Formula  Space group  System  experiment  Functional  Remark  Result
tetragonal CsKTl2Pb2  P4mm  -  -  OFR2  doubtful: it includes the strain energy of another functional's geometry  formation energy -0.17 eV per atom
tetragonal Eu2Li2Te2HF  P-4m2  1/1 superlattice  -  DFT-r2SCAN  -  shear modulus (Hill average) 26.38 GPa; Young's modulus (Hill average) 64.91 GPa; highest zone-centre vibration of the computed cell 826.8 cm⁻¹; largest spin moment on one atom 6.824 μB; Poisson's ratio (Hill average) 0.230; longitudinal speed of sound in a polycrystal 3.609 km/s
Y6ZnCdN2  Pmma  2 + 2 superlattice  -  DFT-r2SCAN  -  volume 21.7 Å³ per atom
tetragonal V2Ru4ZnSi  P4/nmm  2/2 superlattice  -  MS2  doubtful: it includes the strain energy of another functional's geometry  formation energy -0.54 eV per atom
Cs2LaScCd2S6  Amm2  2 + 2 superlattice  -  DFT-HSE06  -  median energy of the optical transitions 7.032 eV
orthorhombic Ta4ReWMn2  Pmm2  -  -  DFT-r2SCAN  -  volume 15.4 Å³ per atom
TiWRu6Al4  Pmma  2 + 2 superlattice  -  DFT-r2SCAN  -  volume 13.8 Å³ per atom
cubic NaSrSb  F-43m  -  -  DFT-PBEsol  -  shear modulus (Hill average) 13.91 GPa; Young's modulus (Hill average) 35.50 GPa; elastic constant C11 47.41 GPa; elastic constant C12 15.91 GPa; elastic constant C44 12.81 GPa; highest zone-centre vibration of the computed cell 144.5 cm⁻¹
monoclinic CuAgIn2Te4  Pm  1/1 superlattice  -  DFT (LDA)  -  calculated band gap 0.00 eV
Cu2AlGaS4  I-4  1 + 1 superlattice  -  PET-OMAD-S (machine-learned potential)  -  volume 18.1 Å³ per atom
orthorhombic SnSiO4  Cmmm  -  -  DD-RSH-CAM  -  median energy of the optical transitions 14.91 eV
MgSnO3  Cmcm  -  MgSnO3 (phase not stated): optical gap = 3.38 eV (film, direct allowed, spray-deposited from 1:1 Mg:Sn solution, annealed at 500 C, Tauc plot)  DFT-HSE06  -  calculated band gap 3.85 eV
hexagonal Ti6AlSn  P-6m2  1/1 superlattice  -  PET-MAD-S 1.6 (machine-learned potential)  -  shear modulus (Hill average) 40.36 GPa; Young's modulus (Hill average) 107.7 GPa; highest zone-centre vibration of the computed cell 278.4 cm⁻¹; Poisson's ratio (Hill average) 0.335; longitudinal speed of sound in a polycrystal 5.606 km/s; transverse speed of sound in a polycrystal 2.794 km/s
AsPTe2S4  P1  1 + 1 superlattice  -  DFT-PBEsol  -  mean distance from P to its 3 nearest neighbours 2.142 Å
monoclinic BaSrPb4  P2/m  1/1 superlattice  -  vdW-DF2  -  volume 40.8 Å³ per atom
ZrSeHI  -  2D form, bilayer, parallel stacking, Se over H  -  HSEsol  -  calculated band gap 0.89 eV